First-principles data

We ran HSE06 on Be on B's site next to Si on B's site in h-BN (space group P63/mmc) (at the measured lattice, charge -1, spin 1/2, about C1 symmetry, nucleus: N with 3 B at 1.44 to 1.45 Å, 3.17 Å from the atom with the most spin) (remark: this charge is never the stable one) and found that its isotropic hyperfine parameter A_iso of ¹⁴N is 13.1 MHz, its nitrogen-14 anisotropic hyperfine parameter (A∥ − a)/2 is 2.58 MHz, its e²Qq/h (¹⁴N) is -0.20 MHz, its EFG asymmetry parameter η is 0.06, its local spin population from Voronoi analysis is 0.064 electrons and its net s-electron spin within the atom's projector augmented-wave sphere is 0.005 electrons.
We ran HSE06 on the Sc_Al–Li_Al center in w-aluminium nitride (charge -1, spin 1/2, about Cs symmetry, nucleus: N with 3 Al at 1.84 to 1.89 Å, 1 Li at 1.98 Å and 1 Sc at 2.78 Å, 3.35 Å from the atom with the most spin) and found that its isotropic hyperfine parameter A_iso of ¹⁴N is 2.39 MHz, its nitrogen-14 anisotropic hyperfine parameter (A∥ − a)/2 is 1.38 MHz, its e²Qq/h (¹⁴N) is 1.03 MHz, its EFG asymmetry parameter η is 0.82, its local spin population from Voronoi analysis is 0.025 electrons and its net s-electron spin within the atom's projector augmented-wave sphere is 0.001 electrons.
We ran r²SCAN on HSE06 geometries on a Pt_Ga center in wurtzite gallium mononitride (charge -1, spin 1, about C3v symmetry, nucleus: N with 3 Ga at 1.90 to 1.91 Å and 1 Pt at 2.18 Å, 2.18 Å from the atom with the most spin, mean of 3 alike) (remark: in a test radical the isotropic part was over 25% off the all-electron value) and found that its isotropic hyperfine parameter A_iso of ¹⁴N is 18.9 MHz and its nitrogen-14 anisotropic hyperfine parameter (A∥ − a)/2 is 4.38 MHz.
When Co on Si's site in Si2N2O (space group Cmc21) (charge -1, spin 2, about C1 symmetry, nucleus: N with 2 Si at 1.68 Å and 1 Co at 1.88 Å, 1.88 Å from the atom with the most spin) is calculated with PBEsol on HSE06 geometries, the isotropic hyperfine parameter A_iso of ¹⁴N is 6.82 MHz, the nitrogen-14 anisotropic hyperfine parameter (A∥ − a)/2 is -1.70 MHz, the e²Qq/h (¹⁴N) is -0.57 MHz and the local spin population from Voronoi analysis is 0.258 electrons.